Calculated properties

formula	symmetry	theory	computed E_gap [eV]
Zr3CoAu5Al3	Imm2	DFT-PBEsol	0.00